Within r2SCAN+rVV10, Pt/Mg(0001) (single adatom) (remark: the adatom is metastable, as it's lower once it enters or rearranges the surface) is found to have an energy change on exchange with a surface atom of -1.634 eV.

the aqueous reaction H15FSi10 (SMILES F[SiH]1[SiH]2[SiH2][SiH]3[SiH2][SiH]([SiH2]2)[SiH2][SiH]1[SiH2]3) + HOCl → HCl + H15FOSi10 (SMILES F[SiH]1O[SiH]2[SiH2][SiH]3[SiH2][SiH]([SiH2]2)[SiH2][SiH]1[SiH2]3) (un-ionized molecules at 1 M in pure water, without explicit solvation) was studied in ωB97M-V/C-PCM//B3LYP-D4 (remark: checked against only a few measurements), where its Gibbs energy of reaction at 25 °C equals -420.4 kJ/mol.

Within PBE0-D3(BJ)/SMD//B3LYP-D4, the aqueous oxidation of the Si-As bond of SiF3-AsH2 (a cluster model of arsenic-doped silicon) by peracetic acid (3 extra explicit H2O, [etchant] = 1 M, multistep oxidation pathway) (remark: this method missed its lab check) is found to have a Gibbs energy of the reactant complex relative to the separated reactants (25 °C) of 36.5 kJ/mol, a Gibbs energy of the first transition state relative to the separated reactants (Si-O forms and H transfer, 25 °C) of 40.9 kJ/mol, a Gibbs energy of the intermediate relative to the separated reactants (adduct, 25 °C) of 24.5 kJ/mol, a Gibbs energy of the second transition state relative to the separated reactants (As-O forms, Si-As breaks, O-O breaks and H transfer, 25 °C) of 50.7 kJ/mol and a Gibbs energy of the product complex relative to the separated reactants (25 °C) of -358.2 kJ/mol.

SiFN(CH3)2(ads) → N(CH3)2(ads) + SiF(ads) on Mo5Si3(110) with Si termination was studied in rev-vdW-DF2 (remark: not checked against measurements), where its reaction energy (each species adsorbed separately) equals -0.21 eV.

Within HSE06 hybrid DFT, a Mg–vacancy defect pair (Mg_Ti–Va_O) in rutile titanium(IV) oxide in P42/mnm, No. 136 (charge -1, spin 1/2, about C1 symmetry, nucleus: Mg with 5 O at 1.95 to 2.04 Å, part of the defect, 3.38 Å from the atom with the most spin) (remark: the isotropic part lacks core polarization) is found to have a principal ²⁵Mg hyperfine value (smallest in size) of 0.06 MHz, a principal ²⁵Mg hyperfine value (middle in size) of 0.08 MHz and a principal ²⁵Mg hyperfine value (largest in size) of -0.22 MHz.

An O atom (neighbours Ga at 1.84 Å (which has 4 O), Ga at 1.88 Å (3 O), Ga at 2.12 Å (5 O); 2.75 Å from the defect) at an O vacancy with one H 2.2 Å away (charge 0; as H on metal; the missing O was bonded to 3 Ga; the metals nearest to the vacant site are Ga at 1.6 Å, Ga at 1.7 Å, Ga at 2.4 Å, Ga at 3.7 Å and Ga at 3.7 Å) in amorphous 1:4:1 indium-gallium-zinc oxide was studied in r2SCAN meta-GGA (remark: not checked against measurements; a learned potential made the glass; this form is never the stable one in HSE06), where its isotropic ¹⁷O hyperfine coupling equals -32.9 MHz, its principal ¹⁷O hyperfine value (smallest in size) equals -22.9 MHz, its principal ¹⁷O hyperfine value (middle in size) equals -23.1 MHz and its principal ¹⁷O hyperfine value (largest in size) equals -52.6 MHz.

Within RPBE//rev-vdW-DF2, the reaction Ir(hfac)(CO)2* → Ir(CF3C(O)CC(CF3)O)(CO)2* + H* on Ir(211) precovered with 7.7 O per nm² (1.82 nm² cell, hfac: hexafluoroacetylacetonate) (remark: the barrier may be far too high, as the path may not begin at the reactant's lowest pose) is found to have an energy of the transition state relative to the gas-phase reactant of 4.90 eV.

Within LAK on r2SCAN geometries, an In atom (bonded to 5 O at 2.05 to 2.36 Å) in amorphous 2:3:1 indium-gallium-zinc oxide (quenched, defect-free, sample ID 4) (remark: such values missed their lab check, which had only other elements; a learned potential made the glass) is found to have a quadrupole coupling C_Q of ¹¹⁵In of 247 MHz.